Simulation summary

At the DFT-HSE06 level, the (100) surface of AlSnS2 (space group I4/mcm) (11.7 Å film) (remark: doubtful) shows a work function Φ of 4.33 eV. At the r2SCAN+rVV10 level, an Au-on-Li substitution (Au_Li) (next to 4 Li and 4 Ni) in Li₂NiIn (space group F-43m, cubic) (substituted fraction x = 1/16) (remark: doubtful: it includes the strain energy of another functional's geometry) shows a substitution energy of -0.63 eV. At the DFT-HSE06 level, the (110) surface of Zr3Ni (space group Cmcm) (12.3 Å film) shows a work function Φ of 3.43 eV. According to DFT-HSE06, CsGeO₆I (space group P312, trigonal) has a unit-cell edge length a of 5.034 Å and a length of lattice vector c of 6.900 Å. According to DFT (LDA), Zr substituting for Ca in CaCu4In (space group F-43m) (1 in 4) has a density of electronic states g(E) within roughly 0.4 eV on either side of the Fermi level of 0.351 states/eV per atom. At the DFT-PBEsol level, Nb substituting for Ta in ScTaRuFe (space group F-43m) (1 in 8) shows a substitution energy of 0.26 eV. According to HSEsol, the (110) facet of GaNbO₄ (space group I4₁md, tetragonal) (thickness t = 7.0 Å) has a computed E_g of 4.53 eV. According to DFT-PBEsol, neutral Sc on the Cu site (Sc_Cu) in ScCu₄Al (space group F-43m, cubic) (24-atom simulation cell, with respect to the elemental phases) has an E_form of 1.52 eV. According to DFT-PBEsol, a neutral vacant Rh site (Va_Rh) (site 1 of 4) in Mn₂Rh₉Cu (space group P4/mmm, tetragonal) (48-atom simulation cell, with respect to the elemental phases) has an E_form of 1.95 eV. At the N12 level, an Au-on-In substitution (Au_In) in corundum-type In₂O₃ (space group R-3c, rhombohedral) (x_Au = 25%) shows a total magnetization of the cell of 2 μ_B and a largest local spin magnetic moment μ_spin of 0.789 μ_B. At the DFT-r2SCAN level, hexagonal TaSi₂ shows a density of electronic states g(E) within roughly 0.4 eV on either side of the Fermi level of 0.277 states/eV per atom. According to DFT-r2SCAN, a neutral F vacancy in Fr2HgF6 (space group Fm-3m) (36-atom cell, from the pure elements) has an E_form of 0.56 eV.